First-principles data

Q: What does DFT (r2SCAN) give for the (211) surface of HoGa3 in Pm-3m?
A: The surface energy is 0.8 J/m².

Q: What does DFT (r2SCAN) give for Zr2W3Re in Pmma?
A: The bulk modulus is 234 GPa.

Task: estimate the r2SCAN+DMFT at 600 K with a fixed double counting, paramagnetic result for Heusler Co<sub>2</sub>FeGe (double counting: fixed, kelvin: 600).
Answer: paramagnet's gap by DMFT 0.0 eV, paramagnet's largest lasting local moment along one axis by DMFT 2.56 μB and largest instantaneous local moment along one axis by DMFT 2.76 μB

Task: estimate the DFT (r2SCAN) result for rhombohedral Rh<sub>4</sub>Pd<sub>2</sub>Pt in R-3m, no. 166.
Answer: shear modulus 103 GPa and Young's modulus 272 GPa

Q: What does the study of doping limits (r2SCAN, against HSE06's band edges) give for Tl2TiO3 in Pnma?
A: The n-type doping limit below the conduction-band bottom is 0.16 eV.

Q: What does hybrid DFT (HSE06) give for orthorhombic AgBiCuSbS<sub>4</sub> in Pmn2<sub>1</sub>, no. 31?
A: The calculated least direct gap is 1.63 eV.

Task: estimate the DFT (r2SCAN) result for Ti2CuAuSi2 in Pmc21.
Answer: formation energy -0.5 eV per atom

Task: estimate the DFT (r2SCAN) result for KAu3Te4 in Pm-3n.
Answer: formation energy -0.2 eV per atom